Calculations on a neutral Os vacancy in TiOsP (P31m) (27-atom cell, from the pure elements) with WC (remark: doubtful: it includes the strain energy of another functional's geometry) yield a ΔE_f of 0.88 eV.